Calculated properties

[PET-OMat-S (machine-learned potential)] TaNb2MoP4 [Pmm2]: wavenumber of the lowest-lying optical phonon at the Brillouin zone centre (negative if imaginary) = 81.16 cm^-1
[LDA] Ba2OS [R-3m]: wavenumber of the lowest-lying optical phonon at the Brillouin zone centre (negative if imaginary) = 70.90 cm^-1
[PET-OMat-S (machine-learned potential)] hexagonal CaScB4 [P6/mmm, #191]: wavenumber of the lowest-lying optical phonon at the Brillouin zone centre (negative if imaginary) = 197.0 cm^-1
[PBEsol] orthorhombic Al4NP2Bi [Pmm2, #25], lattice fixed to that of Ga4NP2Bi: wavenumber of the lowest-lying optical phonon at the Brillouin zone centre (negative if imaginary) = 45.13 cm^-1
[PBEsol] orthorhombic Ge7C [Amm2, #38]: wavenumber of the lowest-lying optical phonon at the Brillouin zone centre (negative if imaginary) = 50.26 cm^-1
[SG4] rhombohedral BaRh2Sb [R-3m, #166]: wavenumber of the lowest-lying optical phonon at the Brillouin zone centre (negative if imaginary) = 59.23 cm^-1
[PET-MAD-S 1.6 (machine-learned potential)] tetragonal TaRu2Si [P4/mmm, #123]: wavenumber of the lowest-lying optical phonon at the Brillouin zone centre (negative if imaginary) = 112.1 cm^-1
[BEEF-vdW] BaMg3O4 [Cmmm]: wavenumber of the lowest-lying optical phonon at the Brillouin zone centre (negative if imaginary) = -125.0 cm^-1
[r2SCAN] orthorhombic VGa [Cmcm, #63], biaxial ε∥ = -0.75%, (001) plane: wavenumber of the lowest-lying optical phonon at the Brillouin zone centre (negative if imaginary) = 26.11 cm^-1
[HISS] VRu2Ga [Fm-3m]: wavenumber of the lowest-lying optical phonon at the Brillouin zone centre (negative if imaginary) = 223.0 cm^-1
[r2SCAN] trigonal LaAl2Si2 [P-3m1, #164]: wavenumber of the lowest-lying optical phonon at the Brillouin zone centre (negative if imaginary) = 136.1 cm^-1
[PBEsol] cubic NbCo5 [F-43m, #216], at 6 GPa: wavenumber of the lowest-lying optical phonon at the Brillouin zone centre (negative if imaginary) = 75.30 cm^-1
[EAM (force field)] orthorhombic Zr2Fe [Cmcm, #63]: wavenumber of the lowest-lying optical phonon at the Brillouin zone centre (negative if imaginary) = 63.67 cm^-1
[rev-vdW-DF2] orthorhombic carborundum (SiC) [Cmmm, #65], biaxial ε∥ = +1.6%, (001) plane: wavenumber of the lowest-lying optical phonon at the Brillouin zone centre (negative if imaginary) = 251.4 cm^-1
[r2SCAN] tetragonal ordered Hf0.5Zr0.5O2 [P-4m2, #115], at 5 GPa: wavenumber of the lowest-lying optical phonon at the Brillouin zone centre (negative if imaginary) = 110.3 cm^-1, isotropic average of the lattice thermal conductivity tensor at room temperature = 5.470 W/m·K, lattice thermal conductivity κ⊥ (normal to c) at room temperature = 5.997 W/m·K, lattice thermal conductivity parallel to c (300 K) = 4.415 W/m·K, mean κ_lat of the monoisotopic crystal at room temperature = 5.480 W/m·K
[SevenNet-l3i5 (machine-learned potential)] tetragonal LaRh2Si2N [I4/mmm, #139]: wavenumber of the lowest-lying optical phonon at the Brillouin zone centre (negative if imaginary) = -140.2 cm^-1
[PBEsol] orthorhombic BeCdPo2 [Pmn21, #31]: wavenumber of the lowest-lying optical phonon at the Brillouin zone centre (negative if imaginary) = 21.32 cm^-1
[MACE-MPA-0 (machine-learned potential)] tetragonal W2AlSb3 [P-4m2, #115]: wavenumber of the lowest-lying optical phonon at the Brillouin zone centre (negative if imaginary) = 75.12 cm^-1
[r2SCAN] tetragonal Ga2PN [P4/mmm, #123], biaxial ε∥ = -2.4%, (001) plane: wavenumber of the lowest-lying optical phonon at the Brillouin zone centre (negative if imaginary) = -264.6 cm^-1
[PBEsol] trigonal Sr3Ti2ZrO9 [P-3m1, #164], biaxial ε∥ = -2.4%, (0001) plane: wavenumber of the lowest-lying optical phonon at the Brillouin zone centre (negative if imaginary) = -66.61 cm^-1, ⟨ε∞⟩ = 5.609, long-wavelength refractive index n∞ averaged over polarisation directions = 2.368, birefringence (ne − no) = 0.030
[PBEsol] monoclinic ZnCd2Al3Bi3Se3 [Cm, #8]: wavenumber of the lowest-lying optical phonon at the Brillouin zone centre (negative if imaginary) = 35.16 cm^-1
[PBEsol] MgCdSe2 [Cm], at 1 GPa: wavenumber of the lowest-lying optical phonon at the Brillouin zone centre (negative if imaginary) = 34.53 cm^-1, ⟨ε∞⟩ = 5.933, long-wavelength refractive index n∞ averaged over polarisation directions = 2.436
[PET-OMAD-S (machine-learned potential)] ScGe2 [Cmcm], +1.2% uniaxial strain along [001]: wavenumber of the lowest-lying optical phonon at the Brillouin zone centre (negative if imaginary) = 77.26 cm^-1
[MACE-MPA-0 (machine-learned potential)] monoclinic Ti6Al3C2N [Cm, #8]: wavenumber of the lowest-lying optical phonon at the Brillouin zone centre (negative if imaginary) = 159.4 cm^-1
[EAM (force field)] cubic Co2FeAl [Fm-3m, #225], under biaxial strain of -3% in the (001) plane, other dimensions fixed: wavenumber of the lowest-lying optical phonon at the Brillouin zone centre (negative if imaginary) = 220.0 cm^-1
[PBEsol] tetragonal PdCuIn2 [P4/mmm, #123]: wavenumber of the lowest-lying optical phonon at the Brillouin zone centre (negative if imaginary) = 93.82 cm^-1
[rev-vdW-DF2] trigonal HfSnSe2Te2 [P-3m1, #164]: wavenumber of the lowest-lying optical phonon at the Brillouin zone centre (negative if imaginary) = 19.93 cm^-1
[HSE12s+SOC] RuPtO4 [Cmmm]: wavenumber of the lowest-lying optical phonon at the Brillouin zone centre (negative if imaginary) = 145.2 cm^-1
[PBEsol] zinc monoselenide (ZnSe), ε_[110] = -0.5%, uniaxial: wavenumber of the lowest-lying optical phonon at the Brillouin zone centre (negative if imaginary) = 209.8 cm^-1, isotropic average of the lattice thermal conductivity tensor at room temperature = 19.55 W/m·K, mean κ_lat of the monoisotopic crystal at room temperature = 20.59 W/m·K; vs experiment: unstrained ZnSe (F-43m): thermal conductivity 18 W/(m K) (polycrystal, CVD)
[r2SCAN] trigonal CsKHfF6 [P312, #149]: wavenumber of the lowest-lying optical phonon at the Brillouin zone centre (negative if imaginary) = 12.55 cm^-1, ⟨ε∞⟩ = 1.855, long-wavelength refractive index n∞ averaged over polarisation directions = 1.362, birefringence (ne − no) = -0.019
[r2SCAN] hexagonal Hf2TiMnAl3 [P6mm, #183], +2% [11-20] uniaxial strain, lateral dimensions fixed (remark: doubtful): wavenumber of the lowest-lying optical phonon at the Brillouin zone centre (negative if imaginary) = 104.6 cm^-1
[HSE06] CdBiS2I [C2/m], on the lattice of MgBiS2I: wavenumber of the lowest-lying optical phonon at the Brillouin zone centre (negative if imaginary) = 33.51 cm^-1